When unstrained BiCu3S3 (wittichenite, P212121) is measured, the density is 6.19 g/cm³ (synthetic). PBEsol predicts that BiCu3S3 (R-3, #148) (ε_biax = -0.8% in the (0001) plane) has a unit cell dimension a of 6.617 Å, a c of 19.82 Å, a D_calc of 6.574 g/cc, a ⟨dNN⟩ of 2.387 Å, a minimum first-shell coordination distance d_min of Bi of 2.824 Å and a longest center-to-vertex distance in the Bi coordination polyhedron of 2.828 Å.
PBE gives TiVO3 (R3c, #161) (ε_biax = -0.8% in the (11-20) plane) a unit cell dimension a of 5.013 Å, a c of 14.29 Å, a D_calc of 4.662 g/cc, a ⟨dNN⟩ of 1.962 Å, a minimum first-shell coordination distance d_min of O of 1.944 Å and a longest center-to-vertex distance in the O coordination polyhedron of 2.141 Å.
PBE gives Cs2ClBr (P4/mmm, #123) a unit cell dimension a of 4.297 Å, a c of 8.610 Å, a D_calc of 3.981 g/cc and a ⟨dNN⟩ of 3.704 Å.
PBEsol gives CdZrO2Se (P4/mmm, #123) a unit cell dimension a of 4.016 Å, a c of 5.612 Å, a D_calc of 5.771 g/cc and a ⟨dNN⟩ of 2.334 Å.
PBEsol gives NbSF2 (P4/mmm, #123) (ε_biax = -3% in the (001) plane) a unit cell dimension a of 3.930 Å, a c of 4.694 Å, a D_calc of 3.732 g/cc, a ⟨dNN⟩ of 2.061 Å, a minimum first-shell coordination distance d_min of Nb of 1.965 Å and a longest center-to-vertex distance in the Nb coordination polyhedron of 1.965 Å.
PBE predicts that SrCo6B4 (P6/mmm, #191) has a unit cell dimension a of 5.386 Å and a c of 5.114 Å.
PBEsol gives SrPbTi2S6 (P4/mmm, #123) (under an applied pressure of 1 GPa) a unit cell dimension a of 4.690 Å, a c of 9.394 Å, a D_calc of 4.685 g/cc, a ⟨dNN⟩ of 2.539 Å, a minimum first-shell coordination distance d_min of Pb of 3.305 Å and a longest center-to-vertex distance in the Pb coordination polyhedron of 3.316 Å.
PBE predicts that Pb5Zr3Ti2O15 (R3m) (-1.2% biaxial strain in the (0001) plane) has a unit cell dimension a of 5.742 Å, a c of 36.62 Å, a D_calc of 7.839 g/cc, a ⟨dNN⟩ of 2.073 Å, a minimum first-shell coordination distance d_min of O of 1.874 Å and a longest center-to-vertex distance in the O coordination polyhedron of 2.470 Å.
PBE gives InGaAs2 (P3m1, #156) (ε_biax = -0.5% in the (0001) plane) a unit cell dimension a of 4.189 Å, a c of 6.969 Å, a D_calc of 5.242 g/cc, a ⟨dNN⟩ of 2.538 Å, a minimum first-shell coordination distance d_min of As of 2.495 Å and a longest center-to-vertex distance in the As coordination polyhedron of 2.680 Å.
PBE predicts that CrMoCN (R3m, #160) has a unit cell dimension a of 3.033 Å, a c of 14.57 Å, a D_calc of 7.465 g/cc and a ⟨dNN⟩ of 2.048 Å.
rev-vdW-DF2 predicts that Ge2BiSbS5 (R3m, #160) (+1.5% uniaxial strain parallel to [1-100]) has a unit cell dimension a of 3.905 Å, a c of 48.70 Å, a D_calc of 4.980 g/cc, a ⟨dNN⟩ of 2.640 Å, a minimum first-shell coordination distance d_min of Bi of 2.702 Å and a longest center-to-vertex distance in the Bi coordination polyhedron of 3.006 Å.
PBE predicts that PdCo3GeSi3 (R3, #146) (ε_biax = +2% in the (0001) plane) has a unit cell dimension a of 6.578 Å, a c of 7.968 Å, a D_calc of 7.344 g/cc, a ⟨dNN⟩ of 2.360 Å, a minimum first-shell coordination distance d_min of Pd of 2.481 Å and a longest center-to-vertex distance in the Pd coordination polyhedron of 2.886 Å.